| crystal | space group | functional | result |
|---|---|---|---|
| Sr3AlP3 | Pnma, No. 62 | r²SCAN+rVV10 | mean Sr Bader volume 19.8 Å³; mean Al Bader volume 7.5 Å³; mean P Bader volume 38.5 Å³ |
| Ca3Al2P4 | Pnnm, No. 58 | DFT (r2SCAN) | mean Ca Bader volume 14.0 Å³; mean Al Bader volume 6.5 Å³; mean P Bader volume 36.4 Å³ |
| Zn2InAsO6 | C2/c, No. 15 | DFT (r2SCAN) | mean Zn Bader volume 10.4 Å³; mean In Bader volume 11.6 Å³; mean As Bader volume 6.2 Å³; mean O Bader volume 12.4 Å³ |
| Sr2ZnIn7 | P-4m2, No. 115 | DFT (r2SCAN) | mean Sr Bader volume 22.3 Å³; mean Zn Bader volume 22.9 Å³; mean In Bader volume 30.0 Å³ |
| C26H24CuF2N4O8 | P-1 | r²SCAN+rVV10 | mean N Bader volume 15.3 Å³; mean H Bader volume 4.6 Å³; mean Cu Bader volume 10.2 Å³; mean C Bader volume 9.9 Å³; mean O Bader volume 16.6 Å³; mean F Bader volume 16.0 Å³ |
| LiRh2Ge | Fm-3m, No. 225 | DFT (r2SCAN) | mean Li Bader volume 2.7 Å³; mean Rh Bader volume 17.4 Å³; mean Ge Bader volume 12.7 Å³ |
| C4H12Cl9NW3 | P-3m1, No. 164 | r²SCAN+rVV10 | mean N Bader volume 7.3 Å³; mean H Bader volume 6.0 Å³; mean W Bader volume 13.5 Å³; mean C Bader volume 9.5 Å³; mean Cl Bader volume 27.6 Å³ |
| Mo5Pt3 | Cmmm, No. 65 | DFT (r2SCAN) | mean Mo Bader volume 13.8 Å³; mean Pt Bader volume 17.8 Å³ |
| WPd4 | R-3m, No. 166 | DFT (r2SCAN) | mean W Bader volume 14.3 Å³; mean Pd Bader volume 15.2 Å³ |
| La7Pt4Au | Cm, No. 8 | DFT (r2SCAN) | mean La Bader volume 25.8 Å³; mean Pt Bader volume 36.1 Å³; mean Au Bader volume 37.6 Å³ |
| TlCuSbTe3 | P21/m | r²SCAN+rVV10 | mean Tl Bader volume 30.1 Å³; mean Cu Bader volume 14.5 Å³; mean Sb Bader volume 23.9 Å³; mean Te Bader volume 37.4 Å³ |
| CaLa3N4 | Pm-3m, No. 221 | DFT (r2SCAN) | mean Ca Bader volume 12.7 Å³; mean La Bader volume 19.7 Å³; mean N Bader volume 17.4 Å³ |
| SrRh6Ga12 | R-3m, No. 166 | DFT (r2SCAN) | mean Sr Bader volume 20.4 Å³; mean Rh Bader volume 19.5 Å³; mean Ga Bader volume 15.2 Å³ |
| Sr4Ir2Zn3 | C2/m, No. 12 | DFT (r2SCAN) | mean Sr Bader volume 26.0 Å³; mean Ir Bader volume 31.0 Å³; mean Zn Bader volume 25.1 Å³ |
| NaAcOsO6 | P312 | DFT (r2SCAN) | mean Na Bader volume 7.5 Å³; mean Ac Bader volume 23.4 Å³; mean Os Bader volume 8.8 Å³; mean O Bader volume 15.7 Å³ |
| CsTi(C2O4)2·5H2O | P2_1/m, No. 11 | r²SCAN+U+rVV10 | mean Cs Bader volume 34.5 Å³; mean Ti Bader volume 8.1 Å³; mean H Bader volume 1.7 Å³; mean C Bader volume 4.4 Å³; mean O Bader volume 15.7 Å³ |
| In4CrBr7 | C2/m, No. 12 | r²SCAN+U+rVV10 | mean In Bader volume 28.1 Å³; mean Cr Bader volume 10.8 Å³; mean Br Bader volume 33.8 Å³ |
| Ba4SbP | C2/c, No. 15 | r²SCAN+rVV10 | mean Ba Bader volume 37.9 Å³; mean Sb Bader volume 58.6 Å³; mean P Bader volume 37.6 Å³ |
| C10H17NO | P-1, No. 2 | r²SCAN+rVV10 | mean C Bader volume 8.7 Å³; mean H Bader volume 6.3 Å³; mean O Bader volume 16.2 Å³; mean N Bader volume 13.0 Å³ |
| C12H9Br2IN2Zn | P-1, No. 2 | r²SCAN+rVV10 | mean N Bader volume 13.8 Å³; mean H Bader volume 6.2 Å³; mean Zn Bader volume 12.8 Å³; mean C Bader volume 10.5 Å³; mean I Bader volume 44.2 Å³; mean Br Bader volume 39.4 Å³ |
| MnRuRhSi | F-43m, No. 216 | DFT (r2SCAN) | mean Mn Bader volume 9.3 Å³; mean Ru Bader volume 15.8 Å³; mean Rh Bader volume 15.7 Å³; mean Si Bader volume 11.1 Å³ |
| C7H15N3O5 | P2_1, No. 4 | r²SCAN+rVV10 | mean C Bader volume 6.5 Å³; mean H Bader volume 4.3 Å³; mean O Bader volume 17.4 Å³; mean N Bader volume 13.2 Å³ |
| SnS | Amm2, No. 38 | r²SCAN+rVV10 | mean Sn Bader volume 23.1 Å³; mean S Bader volume 28.2 Å³ |
| Ca(SeH)I | P63mc | r²SCAN+rVV10 | mean Ca Bader volume 14.6 Å³; mean H Bader volume 7.7 Å³; mean Se Bader volume 39.8 Å³; mean I Bader volume 52.7 Å³ |
| Tl3PuF7 | Cm, No. 8 | r²SCAN+U | mean Tl Bader volume 30.4 Å³; mean Pu Bader volume 16.0 Å³; mean F Bader volume 15.8 Å³ |
| La5Ni6Al11 | Cmmm, No. 65 | DFT (r2SCAN) | mean La Bader volume 21.8 Å³; mean Ni Bader volume 21.9 Å³; mean Al Bader volume 15.4 Å³ |
| AlCr5Se8 | F-43m, No. 216 | DFT (r2SCAN) | mean Al Bader volume 6.9 Å³; mean Cr Bader volume 11.9 Å³; mean Se Bader volume 28.9 Å³ |
| BaAu3Sb | Cmcm | r²SCAN+rVV10 | mean Ba Bader volume 26.1 Å³; mean Au Bader volume 24.6 Å³; mean Sb Bader volume 25.4 Å³ |
| MgAu6Zn5 | Immm, No. 71 | DFT (r2SCAN) | mean Mg Bader volume 5.4 Å³; mean Au Bader volume 21.2 Å³; mean Zn Bader volume 11.6 Å³ |
| Ba2TaN3 | Cmce, No. 64 | DFT (r2SCAN) | mean Ba Bader volume 26.2 Å³; mean Ta Bader volume 12.3 Å³; mean N Bader volume 19.2 Å³ |
| AuBr2 | P-1, No. 2 | r²SCAN+rVV10 | mean Au Bader volume 22.0 Å³; mean Br Bader volume 31.3 Å³ |
| NaVTe2 | C2/m | r²SCAN+rVV10 | mean Na Bader volume 9.8 Å³; mean V Bader volume 12.3 Å³; mean Te Bader volume 40.6 Å³ |